Computed values

According to HSE06, the Al_{Zn}–Ag_{Zn} center in wurtzite zinc oxide in No. 186 (charge +1, spin 1/2, about C1 symmetry, nucleus: Zn with 4 O at 1.95 to 2.03 Å, 3.35 Å from the atom with the most spin) has a CQ(⁶⁷Zn) of 8.24 MHz, an EFG asymmetry (Vxx − Vyy)/Vzz of 0.51, a N↑ − N↓ in the atom's Voronoi cell of 0.004 electrons, a s-orbital spin population in the atom's PAW sphere of -0.002 electrons, a p-orbital spin population in the atom's PAW sphere of -0.001 electrons and a d-projected spin magnetization within the atom's PAW sphere of 0.007 electrons.